{"compound": "MgCuInTe3", "space_group": "Cm", "method": "PET-OMat-S (machine-learned potential)", "lowest zone-center optical phonon frequency (negative if imaginary) [1/cm]": 42.36}
{"compound": "hexagonal CuPdBa2P2", "space_group": "P-6m2, No. 187", "method": "DFT-PBEsol", "lowest zone-center optical phonon frequency (negative if imaginary) [1/cm]": 69.78}
{"compound": "RuPtO4", "space_group": "P21/c", "method": "MACE-MPA-0 (machine-learned potential)", "lowest zone-center optical phonon frequency (negative if imaginary) [1/cm]": 107.4}
{"compound": "tetragonal Al3Fe2Ru", "space_group": "P4/mmm, No. 123", "method": "SevenNet-l3i5 (machine-learned potential)", "lowest zone-center optical phonon frequency (negative if imaginary) [1/cm]": 120.6}
{"compound": "tetragonal GaAu3Mg4", "space_group": "P4/mmm, No. 123", "method": "DFT-PBEsol", "lowest zone-center optical phonon frequency (negative if imaginary) [1/cm]": 47.18}
{"compound": "SrLaPt2P2", "space_group": "P-3m1", "method": "MACE-MPA-0 (machine-learned potential)", "lowest zone-center optical phonon frequency (negative if imaginary) [1/cm]": 57.98}
{"compound": "orthorhombic Cu5Ag", "space_group": "Cmmm, No. 65", "method": "EAM (force field)", "lowest zone-center optical phonon frequency (negative if imaginary) [1/cm]": 117.2}
{"compound": "tetragonal CuCo3", "space_group": "P4/mmm, No. 123", "method": "MEAM (force field)", "lowest zone-center optical phonon frequency (negative if imaginary) [1/cm]": 131.2}
{"compound": "orthorhombic AlZn5Y6", "space_group": "Cmmm, No. 65", "method": "PET-OMAD-S (machine-learned potential)", "lowest zone-center optical phonon frequency (negative if imaginary) [1/cm]": 48.90}
{"compound": "monoclinic Hg2Cd3S3Se2", "space_group": "C2, No. 5", "method": "Stillinger-Weber (force field)", "lowest zone-center optical phonon frequency (negative if imaginary) [1/cm]": 81.09}
{"compound": "Au4InGa2", "space_group": "R-3m", "method": "DFT-PBEsol", "lowest zone-center optical phonon frequency (negative if imaginary) [1/cm]": 35.06}
{"compound": "monoclinic In2Tl3I5", "space_group": "C2/m, No. 12", "method": "DFT-PBEsol", "lowest zone-center optical phonon frequency (negative if imaginary) [1/cm]": 26.13}
{"compound": "Sc4RhInGa2", "space_group": "R-3m", "method": "DFT-PBEsol", "lowest zone-center optical phonon frequency (negative if imaginary) [1/cm]": 21.51}
{"compound": "cubic CuV4Te8", "space_group": "F-43m, No. 216", "method": "DFT-PBEsol", "lowest zone-center optical phonon frequency (negative if imaginary) [1/cm]": 68.44}
{"compound": "monoclinic Zr6N5O", "space_group": "C2/m, No. 12", "method": "MACE-MPA-0 (machine-learned potential)", "lowest zone-center optical phonon frequency (negative if imaginary) [1/cm]": 111.0}
{"compound": "orthorhombic GeSeTe", "space_group": "Pmm2, No. 25", "method": "DFT (LDA)", "lowest zone-center optical phonon frequency (negative if imaginary) [1/cm]": 24.31}